First-principles data

| formula | system | functional | remark | result |
|---|---|---|---|---|
| gaseous SnEtCl2 | name: dichloro(ethyl)tin | binary-encounter-Bethe (BEB) theory on G0W0 levels//ωB97X-D3(BJ) | not checked against measurements | electron energy at the ionization cross section maximum 65 eV |
| amorphous indium-gallium oxide (1:1 In:Ga) | O atom (bonded to 1 In and 2 Ga; 2.73 Å from the defect) at an O vacancy (charge 0; the missing O was bonded to 3 In and 1 Ga; nearest metals In at 1.7 Å, Ga at 1.8 Å, In at 2.2 Å, In at 2.6 Å and Ga at 3.0 Å) | LAK on r2SCAN geometries | such values missed their lab check; a learned potential made the glass | NQCC C_Q for ¹⁷O 5.52 MHz |